DFT results

Crystal & Case & Functional & Remark & Molecular E_ads, negative for exothermic adsorption [eV] \\
\hline
amorphous SiO2 with 4.1 OH per nm² & tricarbonyl(trimethylenemethane)ruthenium adsorbed on a full inhibitor layer of tris(dimethylamino)(methyl)silane (bound by SiMe(NMe2)3 + H* → SiC5H15N2* + C2H7N; 1.4 per nm²), 1.45 nm² cell & optB88-vdW//r2SCAN+rVV10 & not checked against measurements; one patch of a glass that a learned potential made; the slab has a lower form & -0.84 \\